Calculated properties

Formula  Case  Method  Remark  Result
underdense amorphous InGaZnO$_{4}$ of density 5.24 g/cm³  O atom (neighbours Ga at 2.05 Å (which has 5 O), In at 2.16 Å (5 O), In at 2.21 Å (4 O), In at 2.23 Å (5 O); 2.44 Å from the defect) at an O vacancy (charge 0; the missing O was bonded to 2 In and 1 Ga; nearest metals In at 2.4 Å, In at 2.5 Å, Ga at 3.1 Å, Ga at 3.4 Å and In at 3.5 Å), 1 eV broadening, energy scale calibrated to ZnO's measured peak  r2SCAN with a full core hole  such values missed their lab check; a learned potential made the glass  O K-edge XANES onset energy at σ = 0.25 Mb 531.87 eV; O K-edge XAS centroid (528–548 eV) 538.27 eV; energy of the 1st of 4 peaks in the oxygen K-edge X-ray absorption spectrum 533.7 eV; position of the 2nd of 4 oxygen K-edge absorption peaks 537.0 eV; energy of the 3rd of 4 absorption maxima at the oxygen K edge 542.2 eV; energy of the 4th of 4 peaks in the oxygen K-edge X-ray absorption spectrum 546.4 eV
amorphous indium-zinc oxide (1:2 In:Zn)  O atom (neighbours Zn at 1.98 Å (which has 4 O), Zn at 1.99 Å (4 O), Zn at 2.02 Å (4 O), In at 2.15 Å (5 O)), defect-free, quenched sample 4, 1 eV broadening, energy scale calibrated to ZnO's measured peak  r2SCAN with a full core hole  such values missed their lab check; a learned potential made the glass  O K-edge XANES onset energy at σ = 0.25 Mb 531.90 eV; O K-edge XAS centroid (528–548 eV) 538.13 eV; photon energy at the only peak of the oxygen K-edge X-ray absorption spectrum 535.6 eV
amorphous indium-zinc oxide (1:5 In:Zn)  O atom (neighbours Zn at 1.91 Å (which has 2 O), Zn at 2.00 Å (4 O), Zn at 2.09 Å (4 O), In at 2.24 Å (6 O); 2.84 Å from the defect) at an O vacancy (charge 0; the missing O was bonded to 1 In and 3 Zn; nearest metals Zn at 1.3 Å, Zn at 1.5 Å, Zn at 2.1 Å, In at 2.6 Å and In at 3.4 Å), 1 eV broadening, energy scale calibrated to ZnO's measured peak  r2SCAN with half a core hole  such values missed their lab check; a learned potential made the glass; includes a lasting rearrangement of the glass  O K-edge XANES onset energy at σ = 0.25 Mb 531.49 eV; O K-edge XAS centroid (528–548 eV) 538.57 eV; energy of the 1st of 4 peaks in the oxygen K-edge X-ray absorption spectrum 534.0 eV; position of the 2nd of 4 oxygen K-edge absorption peaks 535.9 eV; energy of the 3rd of 4 absorption maxima at the oxygen K edge 541.3 eV; energy of the 4th of 4 peaks in the oxygen K-edge X-ray absorption spectrum 546.6 eV
amorphous Ga-Zn oxide (Ga:Zn = 1:1)  O atom (neighbours Ga at 1.94 Å (which has 4 O), Zn at 2.01 Å (4 O), Zn at 2.04 Å (4 O), Ga at 2.14 Å (4 O); 2.61 Å from the defect) at an O vacancy (charge 0; the missing O was bonded to 3 Ga; nearest metals Ga at 1.6 Å, Ga at 1.7 Å, Ga at 2.4 Å, Zn at 3.0 Å and Zn at 3.4 Å), 1 eV broadening, energy scale calibrated to ZnO's measured peak  r2SCAN with half a core hole  such values missed their lab check; a learned potential made the glass  O K-edge XANES onset energy at σ = 0.25 Mb 532.23 eV; O K-edge XAS centroid (528–548 eV) 538.91 eV; energy of the 1st of 2 peaks in the oxygen K-edge X-ray absorption spectrum 534.2 eV; position of the 2nd of 2 oxygen K-edge absorption peaks 543.2 eV
amorphous In-Ga oxide (In:Ga = 1:2)  O atom (neighbours Ga at 1.91 Å (which has 5 O), Ga at 2.00 Å (5 O), In at 2.10 Å (5 O)), defect-free, quenched sample 3, 1 eV broadening, energy scale calibrated to ZnO's measured peak  LAK with a full core hole on r2SCAN geometries  such values missed their lab check; a learned potential made the glass  O K-edge XANES onset energy at σ = 0.25 Mb 531.73 eV; O K-edge XAS centroid (528–548 eV) 538.80 eV; energy of the 1st of 5 peaks in the oxygen K-edge X-ray absorption spectrum 533.3 eV; position of the 2nd of 5 oxygen K-edge absorption peaks 534.9 eV; energy of the 3rd of 5 absorption maxima at the oxygen K edge 538.0 eV; energy of the 4th of 5 peaks in the oxygen K-edge X-ray absorption spectrum 540.9 eV
amorphous indium-gallium oxide (1:5 In:Ga)  O atom (of a hydroxyl; neighbours Ga at 2.10 Å (which has 6 O), In at 2.13 Å (6 O), In at 2.33 Å (5 O); H at 0.980 Å; 0.98 Å from the defect) at interstitial H (charge +1; as a hydroxyl; nearest metals Ga at 2.3 Å, In at 2.4 Å, Ga at 2.5 Å, In at 2.7 Å and Ga at 2.8 Å), 1 eV broadening, energy scale calibrated to ZnO's measured peak  LAK with a full core hole on r2SCAN geometries  such values missed their lab check; a learned potential made the glass  O K-edge XANES onset energy at σ = 0.25 Mb 533.52 eV; O K-edge XAS centroid (528–548 eV) 539.57 eV; energy of the 1st of 3 peaks in the oxygen K-edge X-ray absorption spectrum 535.1 eV; position of the 2nd of 3 oxygen K-edge absorption peaks 537.6 eV; energy of the 3rd of 3 absorption maxima at the oxygen K edge 540.2 eV
amorphous In-Zn oxide (In:Zn = 2:1)  O atom (neighbours Zn at 1.95 Å (which has 4 O), In at 2.10 Å (5 O), In at 2.16 Å (6 O), In at 2.28 Å (6 O)), defect-free, quenched sample 3, 1 eV broadening, energy scale calibrated to ZnO's measured peak  LAK with a full core hole on r2SCAN geometries  such values missed their lab check; a learned potential made the glass  O K-edge XANES onset energy at σ = 0.25 Mb 531.71 eV; O K-edge XAS centroid (528–548 eV) 538.32 eV; energy of the 1st of 3 peaks in the oxygen K-edge X-ray absorption spectrum 533.7 eV; position of the 2nd of 3 oxygen K-edge absorption peaks 536.6 eV; energy of the 3rd of 3 absorption maxima at the oxygen K edge 546.5 eV
amorphous gallium-zinc oxide (2:1 Ga:Zn)  O atom (neighbours Ga at 1.85 Å (which has 5 O), Ga at 1.86 Å (5 O), Zn at 1.87 Å (4 O)), defect-free, quenched sample 2, 1 eV broadening, energy scale calibrated to ZnO's measured peak  LAK with a full core hole on r2SCAN geometries  such values missed their lab check; a learned potential made the glass  O K-edge XANES onset energy at σ = 0.25 Mb 532.62 eV; O K-edge XAS centroid (528–548 eV) 539.08 eV; energy of the 1st of 3 peaks in the oxygen K-edge X-ray absorption spectrum 535.3 eV; position of the 2nd of 3 oxygen K-edge absorption peaks 542.7 eV; energy of the 3rd of 3 absorption maxima at the oxygen K edge 546.9 eV
a-InGaZnO (In:Ga:Zn = 3:2:1)  O atom (neighbours Zn at 1.98 Å (which has 4 O), In at 2.11 Å (6 O), In at 2.12 Å (5 O), Zn at 2.21 Å (5 O)), defect-free, quenched sample 6, 1 eV broadening, energy scale calibrated to ZnO's measured peak  r2SCAN with a full core hole  such values missed their lab check; a learned potential made the glass  O K-edge XANES onset energy at σ = 0.25 Mb 531.28 eV; O K-edge XAS centroid (528–548 eV) 538.54 eV; energy of the 1st of 4 peaks in the oxygen K-edge X-ray absorption spectrum 532.6 eV; position of the 2nd of 4 oxygen K-edge absorption peaks 537.7 eV; energy of the 3rd of 4 absorption maxima at the oxygen K edge 541.8 eV; energy of the 4th of 4 peaks in the oxygen K-edge X-ray absorption spectrum 543.8 eV
a-InGaZnO (In:Ga:Zn = 2:3:1)  O atom (neighbours Ga at 1.82 Å (which has 4 O), In at 2.04 Å (6 O), In at 2.13 Å (5 O)), defect-free, quenched sample 4, 1 eV broadening, energy scale calibrated to ZnO's measured peak  r2SCAN with a full core hole  such values missed their lab check; a learned potential made the glass  O K-edge XANES onset energy at σ = 0.25 Mb 531.94 eV; O K-edge XAS centroid (528–548 eV) 538.64 eV; energy of the 1st of 2 peaks in the oxygen K-edge X-ray absorption spectrum 537.1 eV; position of the 2nd of 2 oxygen K-edge absorption peaks 543.2 eV
Ga$_{2}$O$_{3}$ in the amorphous state  O atom (neighbours Ga at 1.84 Å (which has 4 O), Ga at 1.87 Å (4 O), Ga at 1.94 Å (4 O)), defect-free, quenched sample 7, 1 eV broadening, energy scale calibrated to ZnO's measured peak  r2SCAN with a full core hole  such values missed their lab check; a learned potential made the glass  O K-edge XANES onset energy at σ = 0.25 Mb 533.26 eV; O K-edge XAS centroid (528–548 eV) 538.89 eV; energy of the 1st of 2 peaks in the oxygen K-edge X-ray absorption spectrum 534.7 eV; position of the 2nd of 2 oxygen K-edge absorption peaks 543.5 eV
amorphous gallium-zinc oxide (1:5 Ga:Zn)  O atom (neighbours Ga at 1.84 Å (which has 4 O), Zn at 1.90 Å (3 O), Zn at 1.95 Å (4 O); 2.86 Å from the defect) at an O vacancy (charge 0; the missing O was bonded to 4 Zn; nearest metals Zn at 1.6 Å, Zn at 1.7 Å, Zn at 1.7 Å, Zn at 2.0 Å and Zn at 3.1 Å), 1 eV broadening, energy scale calibrated to ZnO's measured peak  r2SCAN with a full core hole  such values missed their lab check; a learned potential made the glass  O K-edge XANES onset energy at σ = 0.25 Mb 531.75 eV; O K-edge XAS centroid (528–548 eV) 538.73 eV; energy of the 1st of 2 peaks in the oxygen K-edge X-ray absorption spectrum 536.2 eV; position of the 2nd of 2 oxygen K-edge absorption peaks 543.1 eV
amorphous In-Ga-Zn oxide (In:Ga:Zn = 10:1:1)  O atom (neighbours In at 2.05 Å (which has 5 O), In at 2.10 Å (5 O), In at 2.11 Å (6 O)), defect-free, quenched sample 5, 1 eV broadening, energy scale calibrated to ZnO's measured peak  LAK with a full core hole on r2SCAN geometries  such values missed their lab check; a learned potential made the glass  O K-edge XANES onset energy at σ = 0.25 Mb 531.37 eV; O K-edge XAS centroid (528–548 eV) 537.98 eV; energy of the 1st of 4 peaks in the oxygen K-edge X-ray absorption spectrum 534.7 eV; position of the 2nd of 4 oxygen K-edge absorption peaks 537.5 eV; energy of the 3rd of 4 absorption maxima at the oxygen K edge 540.2 eV; energy of the 4th of 4 peaks in the oxygen K-edge X-ray absorption spectrum 544.3 eV
amorphous In-Ga oxide (In:Ga = 1:1)  O atom (neighbours Ga at 1.93 Å (which has 5 O), In at 2.05 Å (5 O), In at 2.17 Å (6 O)), defect-free, quenched sample 7, 1 eV broadening, energy scale calibrated to ZnO's measured peak  r2SCAN with a full core hole  such values missed their lab check; a learned potential made the glass  O K-edge XANES onset energy at σ = 0.25 Mb 531.13 eV; O K-edge XAS centroid (528–548 eV) 538.41 eV; energy of the 1st of 3 peaks in the oxygen K-edge X-ray absorption spectrum 532.9 eV; position of the 2nd of 3 oxygen K-edge absorption peaks 537.7 eV; energy of the 3rd of 3 absorption maxima at the oxygen K edge 546.0 eV
amorphous In-Ga-Zn oxide (In:Ga:Zn = 2:1:1)  O atom (neighbours Ga at 1.90 Å (which has 4 O), In at 2.12 Å (5 O), In at 2.29 Å (6 O), In at 2.32 Å (5 O)), defect-free, quenched sample 5, 1 eV broadening, energy scale calibrated to ZnO's measured peak  r2SCAN with half a core hole  such values missed their lab check; a learned potential made the glass  O K-edge XANES onset energy at σ = 0.25 Mb 532.12 eV; O K-edge XAS centroid (528–548 eV) 538.54 eV; energy of the 1st of 2 peaks in the oxygen K-edge X-ray absorption spectrum 534.5 eV; position of the 2nd of 2 oxygen K-edge absorption peaks 538.5 eV
a-InGaZnO (In:Ga:Zn = 1:3:2)  O atom (neighbours Zn at 1.98 Å (which has 5 O), In at 2.05 Å (5 O), In at 2.14 Å (6 O), In at 2.21 Å (6 O)), defect-free, quenched sample 6, 1 eV broadening, energy scale calibrated to ZnO's measured peak  LAK with a full core hole on r2SCAN geometries  such values missed their lab check; a learned potential made the glass  O K-edge XANES onset energy at σ = 0.25 Mb 532.06 eV; O K-edge XAS centroid (528–548 eV) 538.61 eV; energy of the 1st of 3 peaks in the oxygen K-edge X-ray absorption spectrum 533.9 eV; position of the 2nd of 3 oxygen K-edge absorption peaks 537.7 eV; energy of the 3rd of 3 absorption maxima at the oxygen K edge 540.4 eV
amorphous Ga-Zn oxide (Ga:Zn = 1:2)  O atom (neighbours Ga at 1.81 Å (which has 4 O), Zn at 1.94 Å (4 O), Zn at 2.02 Å (4 O), Zn at 2.21 Å (4 O)), defect-free, quenched sample 4, 1 eV broadening, energy scale calibrated to ZnO's measured peak  r2SCAN with half a core hole  such values missed their lab check; a learned potential made the glass  O K-edge XANES onset energy at σ = 0.25 Mb 532.42 eV; O K-edge XAS centroid (528–548 eV) 539.07 eV; energy of the 1st of 3 peaks in the oxygen K-edge X-ray absorption spectrum 535.1 eV; position of the 2nd of 3 oxygen K-edge absorption peaks 537.4 eV; energy of the 3rd of 3 absorption maxima at the oxygen K edge 541.8 eV
a-InGaZnO (In:Ga:Zn = 5:1:6)  O atom (neighbours In at 2.16 Å (which has 5 O), In at 2.16 Å (5 O), In at 2.26 Å (5 O), In at 2.27 Å (6 O); 2.71 Å from the defect) at an O vacancy (charge +2; the missing O was bonded to 3 In; nearest metals In at 2.1 Å, In at 2.3 Å, In at 2.4 Å, In at 3.0 Å and In at 3.2 Å), 1 eV broadening, energy scale calibrated to ZnO's measured peak  r2SCAN with half a core hole  such values missed their lab check; a learned potential made the glass  O K-edge XANES onset energy at σ = 0.25 Mb 530.57 eV; O K-edge XAS centroid (528–548 eV) 538.03 eV; energy of the 1st of 2 peaks in the oxygen K-edge X-ray absorption spectrum 534.4 eV; position of the 2nd of 2 oxygen K-edge absorption peaks 537.3 eV
a-InGaZnO (In:Ga:Zn = 4:1:1)  O atom (neighbours Zn at 2.00 Å (which has 4 O), In at 2.14 Å (5 O), In at 2.15 Å (5 O), In at 2.36 Å (6 O)), defect-free, quenched sample 6, 1 eV broadening, energy scale calibrated to ZnO's measured peak  r2SCAN with half a core hole  such values missed their lab check; a learned potential made the glass  O K-edge XANES onset energy at σ = 0.25 Mb 531.69 eV; O K-edge XAS centroid (528–548 eV) 538.10 eV; energy of the 1st of 2 peaks in the oxygen K-edge X-ray absorption spectrum 534.4 eV; position of the 2nd of 2 oxygen K-edge absorption peaks 538.7 eV